Simulation summary

Calculations on the band of the bend of CH bonded to two C (the 5th highest in wavenumber of 9 such; 2 modes per cell) at the reacting site after the step Si-H* + SiPh(OMe)3 → Si-SiPh(OMe)2* + MeOH on Si(100)-(2×1) with the dangling bond of each dimer atom saturated by H (1.2 nm² cell) with r2SCAN+rVV10 (remark: the product may have lower forms) yield an ω_harm (lowest mode of the band) of 993 cm^-1 and a harmonic wave number of the uppermost mode in the band of 1009 cm^-1.

With r2SCAN+rVV10, we obtain for the band of the O-C stretch of CH3 bonded to O (mixed with the Si-O stretch of O bonded to C and Si; 8 modes per cell) on low-cristobalite SiO2(101) (OCH3 coverage: 4.9 nm⁻²) (1.6 nm² cell) (remark: such values missed their lab check in r2SCAN+rVV10) an ω_harm (lowest mode of the band) of 1107 cm^-1, a harmonic wave number of the uppermost mode in the band of 1139 cm^-1, a harmonic frequency (E ⊥ surface) of 1139 cm^-1 and a band position (harmonic, electric vector parallel to the surface) of 1131 cm^-1.

Calculations on the band of the rock of CH3 bonded to C (mixed with the wag of CH2 bonded to C and Zn; the 4th highest in wavenumber of 5 such; 2 modes per cell) at the reacting site after the step ZnEt2 → ZnEt* + Et* on bare (110)-oriented Mo (1.1 nm² cell) with r2SCAN+rVV10 (remark: such values missed their lab check in r2SCAN+rVV10; the product may have lower forms) yield an ω_harm (lowest mode of the band) of 934 cm^-1 and a harmonic wave number of the uppermost mode in the band of 948 cm^-1.

Calculations on the band of the antisymmetric Mo-F stretch of F bonded to Mo (3 modes per cell) at the reacting site before the step O-MoF5* + H2O → O-MoF4(OH)* + HF (earlier: MoF6 binds at O-H and loses F as HF) on hydroxylated α-Al2O3(0001) surface with 15.3 bridging OH groups per nm² (1.4 nm² cell) with r2SCAN+rVV10 (remark: such values missed their lab check in r2SCAN+rVV10; less sure, as it couples to atoms that were held) yield an ω_harm (lowest mode of the band) of 567 cm^-1 and a harmonic wave number of the uppermost mode in the band of 628 cm^-1.